DFT results

formula, symmetry, case, method, remark, result
MgZn5S2Se3Te, Pm, -, MACE-MPA-0 (machine-learned potential), -, transverse speed of sound in a polycrystal 2.208 km/s; elastic Debye temperature 254.9 K
CuPt-ordered Ga2PAs, #160, "(11-20) face, d_slab = 3.9 Å", PET-OMAD-S (machine-learned potential), -, surface energy 0.62 J/m²
In2GaAlN4, #156, "Cd dopant on an Al site (Cd_Al), on 1 of 4 sublattice sites", SevenNet-0 (machine-learned potential), -, substitution energy 4.02 eV
Ta2WS6, #8, "sheet, 1 ML", PBE+D3(BJ), -, work function 5.87 eV
AlInGa2O6, R3, -, MACE-MPA-0 (machine-learned potential), -, shear modulus (Hill average) 84.91 GPa; Young's modulus (Hill average) 220.7 GPa; elastic constant C11 334.8 GPa; elastic constant C12 148.6 GPa; elastic constant C13 103.8 GPa; elastic constant C33 284.6 GPa
K2AgAuO4, #2, -, SevenNet-l3i5+D3(BJ) (machine-learned potential), -, shear modulus (Hill average) 24.95 GPa; Young's modulus (Hill average) 64.85 GPa; highest zone-centre vibration of the computed cell 523.2 cm⁻¹; Poisson's ratio (Hill average) 0.300; longitudinal speed of sound in a polycrystal 3.832 km/s; transverse speed of sound in a polycrystal 2.049 km/s
hcp Al, P63/mmc, -, revPBE, -, density of states within about 0.4 eV of the Fermi level 0.418 states/eV per atom
CuSi2P3, P3m1, -, PBE+D4, -, density of states within about 0.2 eV of the Fermi level 0.345 states/eV per atom
Na3LiS4, #187, -, DFT (LDA), -, calculated smallest direct gap 0.982 eV
BN, -, "Ge dopant on a B site (Ge_B) in a sheet, on 1 of 16 sublattice sites", DFT-PBE, doubtful, ionization energy 5.09 eV
Sn5Si3, P-43m, -, r2SCAN+rVV10, doubtful: it includes the strain energy of another functional's geometry, energy of mixing from Si and Sn in the Fd-3m structure 140.1 meV/atom
Ti3Co3Si2Ge, #174, -, DFT-PBE, -, formation energy -0.73 eV per atom